With HSE06-D3(BJ)//r²SCAN+rVV10, we obtain for the reaction BCl3(g) + H* → BCl2* + HCl(g) (exchange with a surface group; the two bonds swap partners) at a surface Si atom on H-covered Si(111) (1.15 nm² cell) (remark: its k-points omit Γ, so the gap may be too wide) a vacuum-referenced LUMO level of the slab after the step and desorption of any gaseous product of -3.68 eV.
With r²SCAN+rVV10, we obtain for the etch step (*Ge)(*GeH)2GeH + MeOH(g) → (*Ge)(*GeH)2Ge(OCH3) + H2(g) (MeOH replacing H) on H-terminated Ge(110) (one H per surface Ge atom) (1.36 nm² supercell) (remark: its k-points omit Γ, so the gap may be too wide) a vacuum-referenced energy of the slab's lowest unoccupied state after reaction and desorption of any volatile product of -2.71 eV.
With HSE06-D3(BJ)//r²SCAN+rVV10, we obtain for the reaction O-SiH3* + NH2 → O-SiH2* + NH3 (hydrogen abstraction by a radical; following O-H* + SiH3(NiPr2) → O-SiH3* + HNiPr2; the grafted Si is bonded to one O of the surface) on (101)-oriented alpha-cristobalite SiO2 with a silanol number of 4.9 OH/nm2 (all single silanols) (1.63 nm² surface cell) a vacuum-referenced LUMO level of the slab after the step and desorption of any gaseous product of -2.92 eV.
Calculations on the etch step (*N)2GeF2 + HF(g) + H2O(g) → (*N)GeF3···*NH + H2O(g) (HF adding across the Ge-N back bond, with H2O as the proton's relay; once the site has reacted with 1 HF; Ge in place of the reacting Si atom; the site also has a dative bond to *NH2) on β-Si3N4(0001) slab capped with 6.0 NH2/nm² and 6.0 NH/nm² (1.50 nm² supercell) with HSE06-D3(BJ)//r²SCAN+rVV10 yield a vacuum-referenced energy of the slab's lowest unoccupied state after reaction and desorption of any volatile product of -0.87 eV.